Calculated properties

When an O atom (bonded to 2 In and 1 Ga; to 3 In and 1 Ga without the defect; 2.77 Å from the defect) at interstitial H (charge -1; as a hydroxyl; nearest metals Ga at 2.3 Å, Ga at 2.6 Å, In at 2.6 Å, In at 2.9 Å and Ga at 3.1 Å) in amorphous In-Ga oxide (In:Ga = 1:1) is calculated with DFT (r2SCAN) (remark: not checked against measurements; a learned potential made the glass; metals trap two of the electrons, and in HSE06 such forms are almost never as stable as charge +1; includes a lasting rearrangement of the glass; without the cell's charged background, about 0.2 eV higher per unit of positive charge; with the core hole its sign may differ), the initial-state O 1s binding-energy shift (relative to its element's mean in the defect-free film) is -0.20 eV and the initial-state O 1s binding-energy shift (relative to the same atom without the defect) is -0.49 eV.

When an O atom (bonded to 4 In; 3.87 Å from the defect) at interstitial H (charge -1; as a hydroxyl; nearest metals In at 2.5 Å, In at 2.6 Å, In at 2.7 Å, In at 2.8 Å and In at 2.9 Å) in am-In2O3 is calculated with DFT (r2SCAN) (remark: not checked against measurements; a learned potential made the glass; it may ionize in a larger cell; metals trap two of the electrons, and in HSE06 such forms are almost never as stable as charge +1; includes a lasting rearrangement of the glass; without the cell's charged background, about 0.2 eV higher per unit of positive charge; with the core hole its sign may differ), the initial-state O 1s binding-energy shift (relative to its element's mean in the defect-free film) is 0.37 eV and the initial-state O 1s binding-energy shift (relative to the same atom without the defect) is 0.42 eV.

When an O atom (neighbours Ga at 1.84 Å (which has 4 O), Zn at 1.91 Å (4 O), Zn at 1.96 Å (4 O); 3.57 Å from the defect) at an O vacancy holding one H (charge -1; as H on metal; the missing O was bonded to 2 Ga and 1 Zn; nearest metals Ga at 1.7 Å, Zn at 1.9 Å, Ga at 2.5 Å, Zn at 3.2 Å and Ga at 3.3 Å) in amorphous 1:3:6 indium-gallium-zinc oxide is calculated with DFT (r2SCAN) (remark: not checked against measurements; a learned potential made the glass; it may ionize in a larger cell; metals trap two of the electrons, and in HSE06 such forms are almost never as stable as charge +1; without the cell's charged background, about 0.2 eV higher per unit of positive charge; with the core hole its sign may differ), the initial-state O 1s binding-energy shift (relative to its element's mean in the defect-free film) is -0.74 eV and the initial-state O 1s binding-energy shift (relative to the same atom without the defect) is -0.56 eV.

When an O atom (bonded to 4 Zn; 2.80 Å from the defect) at an O vacancy holding one H (charge +1; as H on metal; the missing O was bonded to 1 In and 3 Zn; nearest metals Zn at 1.7 Å, Zn at 2.2 Å, In at 2.2 Å, Zn at 2.5 Å and Zn at 3.2 Å) in amorphous indium zinc oxide with an atomic In:Zn ratio of 1:3 is calculated with DFT (r2SCAN) (remark: not checked against measurements; a learned potential made the glass; without the cell's charged background, about 0.2 eV higher per unit of positive charge; with the core hole its sign may differ), the initial-state O 1s binding-energy shift (relative to its element's mean in the defect-free film) is 0.02 eV and the initial-state O 1s binding-energy shift (relative to the same atom without the defect) is 0.20 eV.

We ran DFT (r2SCAN) on an O atom (bonded to 4 In; 3.19 Å from the defect) at an O vacancy holding one H (charge +1; as H on metal; the missing O was bonded to 3 In; nearest metals In at 2.2 Å, In at 2.5 Å, In at 2.6 Å, In at 2.8 Å and Ga at 3.0 Å) in amorphous In-Ga oxide (In:Ga = 3:1) (remark: not checked against measurements; a learned potential made the glass; without the cell's charged background, about 0.2 eV higher per unit of positive charge; with the core hole its sign may differ) and found that its initial-state O 1s binding-energy shift (relative to its element's mean in the defect-free film) is -0.60 eV and its initial-state O 1s binding-energy shift (relative to the same atom without the defect) is -0.06 eV.

We ran DFT (r2SCAN) on an O atom (bonded to 1 Ga and 2 Zn; 2.62 Å from the defect) at an O vacancy holding one H (charge +1; as H on metal; the missing O was bonded to 1 Ga and 3 Zn; nearest metals Zn at 1.9 Å, Ga at 2.0 Å, Zn at 2.0 Å, Zn at 2.4 Å and Zn at 3.1 Å) in amorphous gallium zinc oxide with an atomic Ga:Zn ratio of 1:5 (remark: not checked against measurements; a learned potential made the glass; without the cell's charged background, about 0.2 eV higher per unit of positive charge; with the core hole its sign may differ) and found that its initial-state O 1s binding-energy shift (relative to its element's mean in the defect-free film) is -0.42 eV and its initial-state O 1s binding-energy shift (relative to the same atom without the defect) is -0.20 eV.

We ran DFT (r2SCAN) on an O atom (bonded to 3 In and 1 Zn; 2.54 Å from the defect) at interstitial H (charge -1; as a hydroxyl; nearest metals In at 2.4 Å, Zn at 2.4 Å, In at 2.5 Å, Ga at 2.6 Å and In at 3.1 Å) in amorphous In-Ga-Zn oxide (In:Ga:Zn = 3:2:1) (remark: not checked against measurements; a learned potential made the glass; metals trap two of the electrons, and in HSE06 such forms are almost never as stable as charge +1; without the cell's charged background, about 0.2 eV higher per unit of positive charge; with the core hole its sign may differ) and found that its initial-state O 1s binding-energy shift (relative to its element's mean in the defect-free film) is -0.51 eV and its initial-state O 1s binding-energy shift (relative to the same atom without the defect) is -0.27 eV.

We ran DFT (r2SCAN) on an O atom (bonded to 1 Ga and 2 Zn; to 1 Ga and 3 Zn without the defect; 1.72 Å from the defect) at interstitial H (charge -1; as a hydroxyl; nearest metals Ga at 2.5 Å, Zn at 2.6 Å, Zn at 2.7 Å, Zn at 2.8 Å and Ga at 2.8 Å) in amorphous gallium zinc oxide with an atomic Ga:Zn ratio of 1:2 (remark: not checked against measurements; a learned potential made the glass; metals trap two of the electrons, and in HSE06 such forms are almost never as stable as charge +1; without the cell's charged background, about 0.2 eV higher per unit of positive charge; with the core hole its sign may differ) and found that its initial-state O 1s binding-energy shift (relative to its element's mean in the defect-free film) is 0.03 eV and its initial-state O 1s binding-energy shift (relative to the same atom without the defect) is -0.25 eV.

We ran DFT (r2SCAN) on an O atom (bonded to 2 In and 1 Zn; to 2 In and 2 Zn without the defect; 3.11 Å from the defect) at an O vacancy (charge +2; the missing O was bonded to 3 In; nearest metals In at 2.3 Å, In at 2.3 Å, In at 2.4 Å, Zn at 3.1 Å and In at 3.6 Å) in amorphous In-Zn oxide (In:Zn = 2:1) (remark: not checked against measurements; a learned potential made the glass; without the cell's charged background, about 0.2 eV higher per unit of positive charge; with the core hole its sign may differ) and found that its initial-state O 1s binding-energy shift (relative to its element's mean in the defect-free film) is -0.23 eV and its initial-state O 1s binding-energy shift (relative to the same atom without the defect) is -0.42 eV.

When an O atom (bonded to 3 Ga; 3.25 Å from the defect) at an O vacancy holding one H (charge +1; as H on metal; the missing O was bonded to 3 Ga; nearest metals Ga at 1.9 Å, Ga at 2.2 Å, Ga at 2.6 Å, Ga at 2.7 Å and Ga at 2.9 Å) in am-Ga2O3 is calculated with DFT (r2SCAN) (remark: not checked against measurements; a learned potential made the glass; without the cell's charged background, about 0.2 eV higher per unit of positive charge; with the core hole its sign may differ), the initial-state O 1s binding-energy shift (relative to its element's mean in the defect-free film) is 0.48 eV and the initial-state O 1s binding-energy shift (relative to the same atom without the defect) is 0.21 eV.

When an O atom (neighbours Ga at 1.83 Å (which has 4 O), Ga at 1.87 Å (4 O), Ga at 1.89 Å (5 O)) in amorphous gallium zinc oxide with an atomic Ga:Zn ratio of 5:1 (defect-free, quenched sample 8) is calculated with DFT (r2SCAN) (remark: not checked against measurements; a learned potential made the glass), the initial-state O 1s binding-energy shift (relative to its element's mean in the defect-free film) is 0.40 eV.

We ran DFT (r2SCAN) on an O atom (neighbours In at 2.02 Å (which has 5 O), In at 2.13 Å (5 O), In at 2.15 Å (5 O); 3.08 Å from the defect) at interstitial H (charge -1; as H on metal; nearest metals Zn at 1.8 Å, In at 1.8 Å, Zn at 3.2 Å, Ga at 3.4 Å and Ga at 3.7 Å) in amorphous 4:1:1 indium-gallium-zinc oxide (remark: not checked against measurements; a learned potential made the glass; usually not the lowest form at this charge; includes a lasting rearrangement of the glass; without the cell's charged background, about 0.2 eV higher per unit of positive charge; with the core hole its sign may differ) and found that its initial-state O 1s binding-energy shift (relative to its element's mean in the defect-free film) is -0.52 eV and its initial-state O 1s binding-energy shift (relative to the same atom without the defect) is 0.29 eV.

We ran DFT (r2SCAN) on an O atom (bonded to 2 Ga and 2 Zn; to 2 Ga and 1 Zn without the defect; 2.77 Å from the defect) at an O vacancy holding one H (charge -1; as H on metal; the missing O was bonded to 2 Ga and 1 Zn; nearest metals Ga at 1.2 Å, Ga at 1.7 Å, Zn at 2.7 Å, Ga at 3.5 Å and Zn at 3.6 Å) in amorphous Ga-Zn oxide (Ga:Zn = 1:1) (remark: not checked against measurements; a learned potential made the glass; metals trap two of the electrons; without the cell's charged background, about 0.2 eV higher per unit of positive charge; with the core hole its sign may differ) and found that its initial-state O 1s binding-energy shift (relative to its element's mean in the defect-free film) is -0.42 eV and its initial-state O 1s binding-energy shift (relative to the same atom without the defect) is -0.10 eV.

When an O atom (bonded to 1 In and 3 Ga; 3.68 Å from the defect) at interstitial H (charge +1; as a hydroxyl; nearest metals Ga at 2.4 Å, Ga at 2.5 Å, Ga at 2.9 Å, Ga at 2.9 Å and In at 3.4 Å) in amorphous 2:3:1 indium-gallium-zinc oxide is calculated with DFT (r2SCAN) (remark: not checked against measurements; a learned potential made the glass; without the cell's charged background, about 0.2 eV higher per unit of positive charge; with the core hole its sign may differ), the initial-state O 1s binding-energy shift (relative to its element's mean in the defect-free film) is 0.37 eV and the initial-state O 1s binding-energy shift (relative to the same atom without the defect) is 0.07 eV.

When an O atom (bonded to 2 In and 1 Zn; 3.50 Å from the defect) at an O vacancy holding two H (charge +2; as one H on metal and a hydroxyl; the missing O was bonded to 3 In; nearest metals In at 1.9 Å, In at 2.3 Å, In at 2.7 Å, Zn at 3.3 Å and Zn at 3.4 Å) in amorphous indium zinc oxide with an atomic In:Zn ratio of 1:1 is calculated with DFT (r2SCAN) (remark: not checked against measurements; a learned potential made the glass; includes a lasting rearrangement of the glass; without the cell's charged background, about 0.2 eV higher per unit of positive charge; with the core hole its sign may differ), the initial-state O 1s binding-energy shift (relative to its element's mean in the defect-free film) is -0.32 eV and the initial-state O 1s binding-energy shift (relative to the same atom without the defect) is -0.13 eV.

We ran DFT (r2SCAN) on an O atom (bonded to 1 In, 1 Ga and 1 Zn; 3.75 Å from the defect) at an O vacancy (charge +2; the missing O was bonded to 2 Ga and 1 Zn; nearest metals Ga at 1.9 Å, Zn at 2.1 Å, Ga at 2.6 Å, Ga at 3.2 Å and Zn at 3.3 Å) in amorphous 1:3:2 indium-gallium-zinc oxide (remark: not checked against measurements; a learned potential made the glass; without the cell's charged background, about 0.2 eV higher per unit of positive charge; with the core hole its sign may differ) and found that its initial-state O 1s binding-energy shift (relative to its element's mean in the defect-free film) is -0.20 eV and its initial-state O 1s binding-energy shift (relative to the same atom without the defect) is 0.26 eV.